{"formula": "non-crystalline (ZnO)0.788(Ga2O3)0.139(Al2O3)0.073", "xc": "r²SCAN", "remark": "a learned potential made the glass", "static dielectric constant": 10.821}
{"formula": "non-crystalline (ZnO)0.772(In2O3)0.17(SiO2)0.058", "xc": "r²SCAN", "remark": "a learned potential made the glass", "static dielectric constant": 13.489}
{"formula": "non-crystalline (ZrO2)0.851(La2O3)0.115(Y2O3)0.034", "xc": "r²SCAN", "remark": "a learned potential made the glass", "static dielectric constant": 23.832}
{"formula": "Si₀.₈₂Na₀.₁Zr₀.₀₈O₁.₈₅ glass", "xc": "r²SCAN", "remark": "a learned potential made the glass", "static dielectric constant": 4.982}
{"formula": "non-crystalline (Ta2O5)0.385(ZrO2)0.462(La2O3)0.154", "xc": "r²SCAN", "remark": "a learned potential made the glass", "static dielectric constant": 21.018}
{"formula": "non-crystalline Ge27As19Se54", "xc": "r²SCAN", "remark": "a learned potential made the glass", "static dielectric constant": 11.356}
{"formula": "non-crystalline Ge34As28Te38", "xc": "r²SCAN", "remark": "a learned potential made the glass", "static dielectric constant": 22.106}
{"formula": "non-crystalline Si65H35 (at.%, 1.953 g/cm3)", "xc": "r²SCAN", "remark": "a learned potential made the glass", "static dielectric constant": 10.294}
{"formula": "non-crystalline (TiO2)0.385(HfO2)0.373(Ta2O5)0.161(Nb2O5)0.081", "xc": "r²SCAN", "remark": "a learned potential made the glass", "static dielectric constant": 20.888}
{"formula": "amorphous Al73Si22Ba5 oxide", "xc": "r²SCAN", "remark": "a learned potential made the glass", "static dielectric constant": 7.807}
{"formula": "non-crystalline (SiO2)0.851(P2O5)0.063(B2O3)0.046(Al2O3)0.04", "xc": "r²SCAN", "remark": "a learned potential made the glass", "static dielectric constant": 4.079}
{"formula": "non-crystalline (SiO2)0.626(SrO)0.257(Al2O3)0.084(B2O3)0.034", "xc": "r²SCAN", "remark": "a learned potential made the glass", "static dielectric constant": 6.728}
{"formula": "non-crystalline In11Ge33Te56", "xc": "r²SCAN", "remark": "a learned potential made the glass", "static dielectric constant": 25.366}
{"formula": "non-crystalline Ge43Se57", "xc": "r²SCAN", "remark": "a learned potential made the glass", "static dielectric constant": 16.135}
{"formula": "amorphous Si22Se78", "xc": "r²SCAN", "remark": "a learned potential made the glass", "static dielectric constant": 6.068}
{"formula": "amorphous Ge31Si22Te30Se17", "xc": "r²SCAN", "remark": "a learned potential made the glass", "static dielectric constant": 14.031}
{"formula": "amorphous Si42B31Y27 oxynitride with 48% N", "xc": "r²SCAN", "remark": "a learned potential made the glass", "static dielectric constant": 10.033}
{"formula": "non-crystalline (ZrO2)0.54(La2O3)0.248(Al2O3)0.212", "xc": "r²SCAN", "remark": "a learned potential made the glass", "static dielectric constant": 20.603}
{"formula": "non-crystalline Ge14Te50Se36", "xc": "r2SCAN+rVV10", "remark": "a learned potential made the glass; the alloy has partly unmixed", "static dielectric constant": 24.0}
{"formula": "non-crystalline Si0.76Al0.24O0.882N0.665", "xc": "r²SCAN", "remark": "a learned potential made the glass", "static dielectric constant": 7.065}
{"formula": "non-crystalline (SiO2)0.55(CaO)0.3(MgO)0.15", "xc": "r²SCAN", "remark": "a learned potential made the glass", "static dielectric constant": 7.845}
{"formula": "non-crystalline (GeO2)0.75(Ta2O5)0.25", "xc": "r²SCAN", "remark": "a learned potential made the glass", "static dielectric constant": 9.714}
{"formula": "non-crystalline (SiO2)0.615(GeO2)0.286(P2O5)0.055(B2O3)0.044", "xc": "r²SCAN", "remark": "a learned potential made the glass", "static dielectric constant": 4.629}
{"formula": "non-crystalline (La2O3)0.205(ZrO2)0.397(Al2O3)0.164(HfO2)0.233", "xc": "r²SCAN", "remark": "a learned potential made the glass", "static dielectric constant": 20.166}